Relaxed structures from a DFT study of Nb at the Σ3 (112)[1-10] symmetric tilt grain boundary in fcc Rh

They can include metastable forms and reference structures, such as a clean host or a free molecule. Learned potentials proposed many of the starting structures, and made any amorphous part.

A slab (NbRh127), relaxed in r2SCAN with the first 24 atoms held:
128
Lattice="5.3749 6.5829 0 -5.3749 6.5829 0 0 0 36.99" pbc="T T F"
Rh -4.706 7.118 16.522
Rh -2.018 7.118 16.522
Rh 0.669 7.118 16.522
Rh 3.356 7.118 16.522
Rh -0.675 2.756 17.149
Rh 2.013 2.756 17.149
Rh -0.675 9.339 17.149
Rh 2.013 9.339 17.149
Rh -2.019 4.884 17.958
Rh 0.669 4.884 17.958
Rh 3.357 4.884 17.958
Rh 0.669 11.467 17.958
Rh 0.669 1.593 19.028
Rh -2.018 8.175 19.028
Rh 0.669 8.175 19.028
Rh 3.356 8.175 19.028
Rh -3.362 6.047 19.837
Rh -0.675 6.047 19.837
Rh 2.013 6.048 19.837
Rh 4.7 6.047 19.837
Rh -2.019 3.826 20.464
Rh 0.669 3.826 20.464
Rh -2.018 10.409 20.464
Rh 0.669 10.409 20.464
Rh -3.363 4.999 6.493
Rh -0.676 4.999 6.493
Rh 2.012 4.999 6.493
Rh -0.676 11.582 6.493
Rh -4.708 7.142 7.212
Rh -2.021 7.142 7.212
Rh 0.667 7.142 7.212
Rh 3.354 7.142 7.212
Rh -0.676 2.733 7.856
Rh 2.012 2.733 7.856
Rh -0.676 9.316 7.856
Rh 2.011 9.316 7.856
Rh -2.019 4.938 8.71
Rh 0.668 4.938 8.71
Rh 3.355 4.938 8.71
Rh 0.668 11.521 8.71
Rh -3.364 7.161 9.506
Rh -0.676 7.161 9.506
Rh 2.011 7.161 9.506
Rh 4.699 7.161 9.506
Rh -2.019 2.759 10.217
Rh 0.669 2.759 10.217
Rh -2.019 9.342 10.217
Rh 0.669 9.342 10.217
Rh -3.362 4.94 11.009
Rh -0.675 4.94 11.009
Rh 2.013 4.94 11.009
Rh -0.675 11.523 11.009
Rh -4.706 7.133 11.806
Rh -2.019 7.133 11.806
Rh 0.669 7.133 11.806
Rh 3.356 7.133 11.806
Rh -0.675 2.756 12.541
Rh 2.013 2.756 12.541
Rh -0.675 9.339 12.541
Rh 2.013 9.339 12.541
Rh -2.019 4.952 13.346
Rh 0.669 4.952 13.346
Rh 3.356 4.952 13.347
Rh 0.668 11.535 13.347
Rh -3.362 7.139 14.147
Rh -0.675 7.139 14.147
Rh 2.012 7.139 14.147
Rh 4.7 7.139 14.147
Rh -2.019 2.741 14.848
Rh 0.669 2.741 14.848
Rh -2.019 9.324 14.847
Rh 0.669 9.324 14.848
Rh -3.362 4.95 15.678
Rh -0.675 4.95 15.678
Rh 2.012 4.95 15.678
Rh -0.675 11.534 15.678
Rh -0.675 1.656 21.308
Rh -3.364 8.242 21.308
Rh -0.675 8.243 21.307
Rh 2.014 8.242 21.308
Rh -4.709 6.03 22.137
Rh -2.018 6.031 22.133
Rh 0.668 6.031 22.133
Rh 3.359 6.03 22.137
Rh -0.675 3.842 22.844
Rh 2.014 3.844 22.842
Rh -0.675 10.431 22.847
Rh 2.011 10.426 22.842
Rh 0.669 1.656 23.643
Rh -2.018 8.243 23.64
Rh 0.668 8.244 23.64
Rh 3.356 8.239 23.643
Rh -3.349 6.045 24.418
Rh -0.675 6.044 24.44
Rh 1.999 6.045 24.419
Rh 4.7 6.047 24.455
Rh -2.022 3.84 25.19
Rh 0.673 3.84 25.19
Rh -2.018 10.427 25.186
Rh 0.667 10.427 25.186
Rh -0.675 1.645 25.989
Rh -3.361 8.227 25.98
Rh -0.674 8.209 25.972
Rh 2.012 8.227 25.98
Rh -2.025 6.044 26.761
Rh 0.674 6.044 26.76
Rh -4.723 6.05 26.794
Rh 3.373 6.05 26.796
Rh -0.677 3.875 27.489
Rh 2.034 3.879 27.49
Rh -0.676 10.442 27.496
Rh 1.988 10.462 27.49
Rh 0.673 1.65 28.282
Rh -2.017 8.214 28.277
Rh 0.667 8.214 28.277
Rh 3.35 8.234 28.281
Rh -3.373 6.007 29.123
Rh -0.676 6.014 29.149
Rh 2.021 6.006 29.123
Nb 4.699 6.063 29.213
Rh -2.032 3.848 29.774
Rh 0.679 3.849 29.775
Rh -2.023 10.411 29.8
Rh 0.669 10.411 29.801
Rh -0.676 1.648 30.548
Rh -3.388 8.23 30.512
Rh 2.037 8.23 30.512
Rh -0.676 8.271 30.498

A slab (NbRh127), relaxed in r2SCAN with the first 24 atoms held:
128
Lattice="5.3749 6.5829 0 -5.3749 6.5829 0 0 0 36.99" pbc="T T F"
Rh -4.706 7.118 16.522
Rh -2.018 7.118 16.522
Rh 0.669 7.118 16.522
Rh 3.356 7.118 16.522
Rh -0.675 2.756 17.149
Rh 2.013 2.756 17.149
Rh -0.675 9.339 17.149
Rh 2.013 9.339 17.149
Rh -2.019 4.884 17.958
Rh 0.669 4.884 17.958
Rh 3.357 4.884 17.958
Rh 0.669 11.467 17.958
Rh 0.669 1.593 19.028
Rh -2.018 8.175 19.028
Rh 0.669 8.175 19.028
Rh 3.356 8.175 19.028
Rh -3.362 6.047 19.837
Rh -0.675 6.047 19.837
Rh 2.013 6.048 19.837
Rh 4.7 6.047 19.837
Rh -2.019 3.826 20.464
Rh 0.669 3.826 20.464
Rh -2.018 10.409 20.464
Rh 0.669 10.409 20.464
Rh -3.363 5.002 6.497
Rh -0.675 5.002 6.497
Rh 2.012 5.001 6.497
Rh -0.676 11.584 6.497
Rh -4.708 7.143 7.216
Rh -2.021 7.144 7.216
Rh 0.667 7.143 7.216
Rh 3.354 7.144 7.216
Rh -0.676 2.735 7.861
Rh 2.011 2.735 7.861
Rh -0.676 9.317 7.861
Rh 2.011 9.317 7.861
Rh -2.019 4.939 8.714
Rh 0.668 4.939 8.714
Rh 3.355 4.939 8.714
Rh 0.668 11.522 8.714
Rh -3.364 7.162 9.509
Rh -0.676 7.162 9.509
Rh 2.011 7.162 9.509
Rh 4.699 7.162 9.509
Rh -2.019 2.76 10.221
Rh 0.669 2.76 10.22
Rh -2.019 9.343 10.22
Rh 0.669 9.343 10.22
Rh -3.362 4.941 11.012
Rh -0.675 4.941 11.012
Rh 2.013 4.941 11.012
Rh -0.675 11.524 11.012
Rh -4.706 7.134 11.808
Rh -2.019 7.133 11.808
Rh 0.669 7.134 11.808
Rh 3.356 7.134 11.808
Rh -0.675 2.757 12.543
Rh 2.013 2.757 12.543
Rh -0.675 9.339 12.543
Rh 2.013 9.339 12.543
Rh -2.019 4.952 13.348
Rh 0.669 4.953 13.348
Rh 3.356 4.952 13.348
Rh 0.669 11.536 13.348
Rh -3.362 7.14 14.148
Rh -0.675 7.14 14.148
Rh 2.013 7.139 14.149
Rh 4.7 7.14 14.149
Rh -2.018 2.741 14.849
Rh 0.669 2.741 14.848
Rh -2.019 9.324 14.849
Rh 0.669 9.324 14.848
Rh -3.362 4.95 15.678
Rh -0.675 4.95 15.678
Rh 2.013 4.95 15.678
Rh -0.675 11.533 15.678
Rh -0.675 1.657 21.309
Rh -3.362 8.242 21.308
Rh -0.675 8.242 21.309
Rh 2.012 8.239 21.309
Rh -4.708 6.033 22.134
Rh -2.018 6.037 22.135
Rh 0.671 6.033 22.134
Rh 3.356 6.032 22.136
Rh -0.677 3.848 22.83
Rh 2.015 3.848 22.837
Rh -0.678 10.431 22.837
Rh 2.015 10.431 22.83
Rh 0.671 1.658 23.64
Rh -2.019 8.248 23.645
Rh 0.666 8.241 23.641
Rh 3.356 8.243 23.644
Rh 2.014 6.045 24.447
Rh 4.699 6.045 24.447
Rh -3.363 6.052 24.438
Rh -0.674 6.052 24.438
Rh 0.656 3.843 25.146
Rh 0.681 10.427 25.146
Rh -2.019 3.842 25.172
Rh -2.019 10.431 25.19
Rh -0.669 1.655 25.981
Rh -3.359 8.239 25.979
Rh -0.678 8.239 25.979
Rh 2.007 8.237 25.981
Rh -2.018 6.022 26.744
Rh -4.704 6.054 26.763
Rh 0.667 6.054 26.763
Rh 3.356 6.051 26.776
Rh -0.669 3.871 27.466
Rh 2.024 3.871 27.531
Rh -0.689 10.455 27.531
Rh 2.004 10.454 27.466
Rh 0.685 1.67 28.285
Rh -2.02 8.235 28.288
Rh 3.355 8.239 28.281
Rh 0.651 8.253 28.285
Rh -3.36 6.016 29.099
Rh -0.678 6.016 29.099
Rh 2.021 6.048 29.125
Rh 4.691 6.048 29.124
Rh 0.651 3.847 29.798
Rh -2.02 3.859 29.779
Nb -2.02 10.39 29.804
Rh 0.682 10.431 29.798
Rh -0.692 1.715 30.511
Rh -3.378 8.293 30.532
Rh -0.661 8.293 30.532
Rh 2.028 8.298 30.51
